Computed values

wolframite-type MgMoO4 [P2/c] was studied in HSE06, where its enthalpy of formation equals -2.28 eV atom⁻¹. When MgMoO4 (monoclinic, C2/m) is measured, the formation enthalpy is -2.419 eV/atom (298 K).
Within r²SCAN, NaSi2BO6 [I41/a] is found to have a low-frequency dielectric constant of 8.3.
VGa4 [Im-3m] was studied in PBEsol, where its calculated E_g equals 0.00 eV.
Within r²SCAN+rVV10, Ac1 F6 Ga1 [R-3] is found to have a magnetic moment of 0.00 μ_B/atom.
Within r²SCAN, As1 Be1 [Cmcm] is found to have a volume per atom of 16.4 Å^3/atom.
Within r²SCAN, H3 La1 Ni5 [P6mm] (remark: the magnetic order is undecided) is found to have a maximum local magnetic moment of 0.24 μ_B, a μ_0M_s of 0.00 T, a magnitude of the spin polarisation of the Fermi-level density of states of 0.0 % and a min(E_non-FM) − E_FM of -1 meV per magnetic atom.
Within r²SCAN+rVV10, Mn1 Na1 Sb1 [P4/nmm] is found to have a conduction-band density of states effective mass of 2.37 mₑ, a minimum directional electron effective mass of 1.16 mₑ, an effective electron mass m_n* in the direction of largest mass of 1.19 mₑ, a CB to CB+1 separation ΔE at the CBM k-point of 0.00 eV, a hole density-of-states effective mass of 2.29 mₑ and a lowest hole effective mass in any crystal direction of 0.42 mₑ.
Within a learned potential, at 300 K with vibrations, on a structure that the potential relaxed and DFT didn't, DyZnSn [P63/mmc] is found to have a mean atomic volume at T = 300 K from a machine-learned force field with lattice vibrations of 22.95 Å^3/atom.
YbNiIn4 [Cmcm] was studied in r²SCAN, where its magnetic moment equals 0.00 μ_B/atom.
Within HSE06, Ga1 In1 O3 [R3c] is found to have a calculated minimum vertical gap between the valence and conduction bands of 3.54 eV, a theoretical density of 7.04 g/cm³ and an energy above the convex hull of competing phases of 61 meV atom⁻¹. When Ga1 In1 O3 (β-Ga2O3 type, C2/m) is measured, the band gap is 3.3 eV (approximate).
Ag2 Na2 Sn1 [R-3m] was studied in r²SCAN, where its theoretical density equals 5.97 g/cm³, its energy above the convex hull of competing phases equals 64 meV atom⁻¹, its crystal binding energy relative to isolated atoms equals 2.33 eV atom⁻¹ and its density of states at the Fermi level equals 0.25 per eV per atom.
Within r²SCAN, from the optical spectrum, Au1 Li1 Na1 [Pnma] is found to have a ħω_p (Drude) of 3.91 eV.